DFT results

[DFT-r2SCAN] tetragonal PbVO3 in #99: largest atom-resolved magnetic moment = 0.69 μ_B, magnetic polarization J = 0.00 T, energy by which FM order is favored over the best competing order = -19 meV per magnetic atom
[DFT-r2SCAN] hexagonal Ta4VN5 in #194: ΔE_f = -1.31 eV/atom